DFT results

CH3C* dissociation into CH3* and C* on Ir(100) was studied in optB88-vdW//rev-vdW-DF2 (remark: the same calculation in rev-vdW-DF2 missed its lab check), where its activation barrier from the adsorbed reactant equals 1.47 eV.

Within rev-vdW-DF2, the reaction (CH3)2NNH2* → N(CH3)2* + NH2* on Rh(111) precovered with 2.5 Me-amd per nm² (1.57 nm² cell, Me-amd: N,N'-dimethylacetamidinate) (remark: this method missed its lab check on clean surfaces' barriers) is found to have an activation barrier from the adsorbed reactant of 0.37 eV.

the reaction Ta(CH3NCH2)(N(CH3)2)4* → Ta(N(CH3)2)4* + CH3NCH2* on N-terminated ε-TaN(10-11) was studied in optB88-vdW//rev-vdW-DF2 (remark: the same calculation in rev-vdW-DF2 missed its lab check), where its activation barrier from the adsorbed reactant equals 0.24 eV.

Within r2SCAN+rVV10//rev-vdW-DF2, H loss from adsorbed HCOOH to give HCOO* and H* on Ru(0001) after preadsorption of 1.3 C5H5 per nm² (1.59 nm² cell) (remark: the same calculation in rev-vdW-DF2 missed its lab check on clean surfaces' barriers) is found to have an activation barrier from the adsorbed reactant of 0.20 eV and a reverse activation barrier from the separately adsorbed products of 1.59 eV.

Within rev-vdW-DF2, the reaction cyclo[C(CC)CCCHCH]* → CHCHC(CC)CC* on Al/Ru-terminated RuAl(110) (remark: this method missed its lab check) is found to have an activation barrier from the adsorbed reactant of 1.46 eV.

Within r2SCAN+rVV10//rev-vdW-DF2, Hf(NH)F* → HfNF* + H* on Hf/N-terminated HfN(100) (remark: the same calculation in rev-vdW-DF2 missed its lab check; the barrier may be too low, as DFT didn't follow the whole path) is found to have an activation barrier from the adsorbed reactant of 1.20 eV.

Within rev-vdW-DF2, HI* → H* + I* on I-precovered Mo(321) (6.3 I atoms/nm²) (1.11 nm² cell) (remark: this method missed its lab check on clean surfaces' barriers; an adsorbed state may be short-lived) is found to have an activation barrier from the adsorbed reactant of 0.07 eV.

the reaction Co(EtCp)2* → Co(EtCp)* + (EtCp)* on Si-terminated CoSi2(111) precovered with 16.1 Si per nm² (1.49 nm² cell) was studied in rev-vdW-DF2 (remark: this method missed its lab check on clean surfaces' barriers; DFT didn't follow the whole path), where its activation barrier from the adsorbed reactant equals 1.87 eV and its energy of the transition state relative to the gas-phase reactant equals 0.12 eV.

AlHCl* → AlH* + Cl* on the Al-terminated NiAl(100) surface was studied in r2SCAN+rVV10//rev-vdW-DF2 (remark: the same calculation in rev-vdW-DF2 missed its lab check; an earlier saddle may be higher), where its activation barrier from the adsorbed reactant equals 0.35 eV.

the reaction Ti(N(CH3)2)2Cl2* → Ti(CH3NCH2)(N(CH3)2)Cl2* + H* on Si/Ti-terminated C54-TiSi2(131) (axes a < b < c) was studied in rev-vdW-DF2 (remark: this method missed its lab check; the barrier may be too low, as DFT didn't follow the whole path; it probably has a faster way to split), where its activation barrier from the adsorbed reactant equals 0.97 eV and its energy of the transition state relative to the gas-phase reactant equals -2.33 eV.

MoF6(a) → MoF5(a) + F(a) on Si-terminated t-MoSi2(112) predosed to a coverage of 19.4 Mo atoms/nm² (1.24 nm² cell) was studied in RPBE//rev-vdW-DF2 (remark: an adsorbed state may be short-lived; further bonds break past the saddle), where its activation barrier from the adsorbed reactant equals 0.01 eV.

the elementary step CH3CH(CH3)NH* → CH3CH(CH3)N* + H* on the Al/Cu-terminated θ-CuAl2(101) surface was studied in optB88-vdW//rev-vdW-DF2 (remark: the same calculation in rev-vdW-DF2 missed its lab check), where its activation barrier from the adsorbed reactant equals 1.38 eV.

the reaction (Cp)* → cyclo[CCHCHCHCH]* + H* on Al-terminated D023-ZrAl3(110) was studied in r2SCAN+rVV10//rev-vdW-DF2 (remark: the same calculation in rev-vdW-DF2 missed its lab check), where its activation barrier from the adsorbed reactant equals 1.29 eV.